Computed values

rhombohedral antimony selenide; SevenNet-0+D3(BJ) (machine-learned potential); elastic stiffness constant C44: 16.28 GPa; VRH Poisson's ratio: 0.356
Ge3N8Si3 (R3); PET-OMat-S (machine-learned potential); elastic stiffness constant C44: 108.6 GPa; VRH Poisson's ratio: 0.264; theoretical Vickers hardness (Hv, empirical model): 18.41 GPa; longitudinal wave velocity of the polycrystalline aggregate: 9.082 km s⁻¹; transverse sound velocity vt of the polycrystalline aggregate: 5.146 km s⁻¹; Debye temperature from elastic wave velocities: 773.8 K
Al2InScSe6 (R3); MACE-MPA-0 (machine-learned potential); elastic stiffness constant C44: 22.29 GPa; VRH Poisson's ratio: 0.325; longitudinal wave velocity of the polycrystalline aggregate: 4.326 km s⁻¹; transverse sound velocity vt of the polycrystalline aggregate: 2.203 km s⁻¹; Debye temperature from elastic wave velocities: 258.1 K
CdIn2S4 (I-4); MACE-MPA-0 (machine-learned potential); elastic stiffness constant C44: 26.79 GPa; VRH Poisson's ratio: 0.269; longitudinal wave velocity of the polycrystalline aggregate: 3.602 km s⁻¹; transverse sound velocity vt of the polycrystalline aggregate: 2.025 km s⁻¹; Debye temperature from elastic wave velocities: 223.7 K; vs experimental value: CdIn2S4 (phase not stated): Debye temperature = 320 K (80 K, calorimetric, effective value from heat capacity at this temperature)
cadmium oxide (CdO) (P4_2/mnm); PET-MAD-S 1.6 (machine-learned potential); elastic stiffness constant C44: 12.41 GPa
AlGa3In2Sb6 (P3m1); PET-MAD-S 1.6 (machine-learned potential); elastic stiffness constant C44: 20.57 GPa; VRH Poisson's ratio: 0.267; theoretical Vickers hardness (Hv, empirical model): 3.858 GPa; longitudinal wave velocity of the polycrystalline aggregate: 3.880 km s⁻¹; transverse sound velocity vt of the polycrystalline aggregate: 2.187 km s⁻¹; Debye temperature from elastic wave velocities: 230.6 K
InGaTe2 (R3m); PET-OMAD-S+D3(BJ) (machine-learned potential); elastic stiffness constant C44: 15.04 GPa
CdSc (Pm-3m), constrained to the ScAg lattice; DFT (r2SCAN); elastic stiffness constant C44: 81.20 GPa; VRH Poisson's ratio: 0.316
delta-hafnium nitride; DFT (PBEsol); elastic stiffness constant C44: 123.9 GPa; VRH Poisson's ratio: 0.256; longitudinal wave velocity of the polycrystalline aggregate: 6.103 km s⁻¹; transverse sound velocity vt of the polycrystalline aggregate: 3.495 km s⁻¹; Debye temperature from elastic wave velocities: 513.0 K; vs experimental value: C44 = 150 GPa (rock salt), Poisson's ratio = 0.25 (cubic), Debye temperature = 421 K (B1, calorimetric, computed per mole of metal atoms only, low-temperature specific heat)
RhAl3 (P-6m2); PET-OMat-S (machine-learned potential); elastic stiffness constant C44: 2.89 GPa; VRH Poisson's ratio: 0.420
rock-salt ScS (Fm-3m); WC; elastic stiffness constant C44: 36.71 GPa; VRH Poisson's ratio: 0.274; longitudinal wave velocity of the polycrystalline aggregate: 7.250 km s⁻¹; transverse sound velocity vt of the polycrystalline aggregate: 4.043 km s⁻¹; Debye temperature from elastic wave velocities: 520.2 K
fluorite-type scandium dihydride (Fm-3m); DFT (PBEsol); elastic stiffness constant C44: 82.63 GPa; directionally averaged bare plasma frequency: 4.790 eV; directionally averaged resistivity–mean free path product: 12.39 10⁻¹⁶ Ω m²; VRH Poisson's ratio: 0.224; longitudinal wave velocity of the polycrystalline aggregate: 8.147 km s⁻¹; transverse sound velocity vt of the polycrystalline aggregate: 4.859 km s⁻¹
S5SeSn3 (P3m1); PET-OMat-S+D3(BJ) (machine-learned potential); elastic stiffness constant C44: 7.58 GPa; VRH Poisson's ratio: 0.280
Al2C3Nb5 (R-3m); PET-OMAD-S (machine-learned potential); elastic stiffness constant C44: 133.2 GPa
AlCo2Ga (Fm-3m), constrained to the Co2MnGa lattice; DFT (PBEsol); elastic stiffness constant C44: 146.6 GPa; maximum atom-resolved spin moment: 0.000 μB; VRH Poisson's ratio: 0.288; longitudinal wave velocity of the polycrystalline aggregate: 6.632 km s⁻¹; transverse sound velocity vt of the polycrystalline aggregate: 3.620 km s⁻¹; Debye temperature from elastic wave velocities: 537.6 K
YMo4N5 (P4/mmm); PET-OMAD-S (machine-learned potential); elastic stiffness constant C44: 14.31 GPa; VRH Poisson's ratio: 0.405
Hf2NbO10Zr2 (R-3m); MACE-MPA-0 (machine-learned potential); elastic stiffness constant C44: 164.8 GPa; VRH Poisson's ratio: 0.331; longitudinal wave velocity of the polycrystalline aggregate: 6.912 km s⁻¹; transverse sound velocity vt of the polycrystalline aggregate: 3.477 km s⁻¹; Debye temperature from elastic wave velocities: 521.1 K
Hg4Se3Te (P3m1); DFT (PBEsol); elastic stiffness constant C44: 11.42 GPa; VRH Poisson's ratio: 0.373; longitudinal wave velocity of the polycrystalline aggregate: 2.866 km s⁻¹; transverse sound velocity vt of the polycrystalline aggregate: 1.291 km s⁻¹; Debye temperature from elastic wave velocities: 139.1 K
CaHfLi2Sn4 (P4/mmm); PET-OMAD-S (machine-learned potential); elastic stiffness constant C44: 31.75 GPa
BaIn2 (P4/nmm); RPBE (remark: doubtful); elastic stiffness constant C44: 11.37 GPa; VRH Poisson's ratio: 0.263; longitudinal wave velocity of the polycrystalline aggregate: 2.897 km s⁻¹; transverse sound velocity vt of the polycrystalline aggregate: 1.643 km s⁻¹; Debye temperature from elastic wave velocities: 163.2 K
Co2Pt2SbSn (R3m); PET-OMat-S (machine-learned potential); elastic stiffness constant C44: 9.03 GPa
C5GeSi4 (R3m); PET-OMat-S (machine-learned potential); elastic stiffness constant C44: 148.7 GPa; VRH Poisson's ratio: 0.163; theoretical Vickers hardness (Hv, empirical model): 26.22 GPa; longitudinal wave velocity of the polycrystalline aggregate: 10.70 km s⁻¹; transverse sound velocity vt of the polycrystalline aggregate: 6.794 km s⁻¹; Debye temperature from elastic wave velocities: 1006 K
Ni2Mo (P63/mmc); EAM (force field); elastic stiffness constant C44: 46.93 GPa; VRH Poisson's ratio: 0.330; longitudinal wave velocity of the polycrystalline aggregate: 5.058 km s⁻¹; transverse sound velocity vt of the polycrystalline aggregate: 2.546 km s⁻¹; Debye temperature from elastic wave velocities: 363.5 K
CHfSiTi (R3m); SevenNet-l3i5 (machine-learned potential); elastic stiffness constant C44: 81.87 GPa; VRH Poisson's ratio: 0.308; longitudinal wave velocity of the polycrystalline aggregate: 5.893 km s⁻¹; transverse sound velocity vt of the polycrystalline aggregate: 3.101 km s⁻¹; Debye temperature from elastic wave velocities: 424.9 K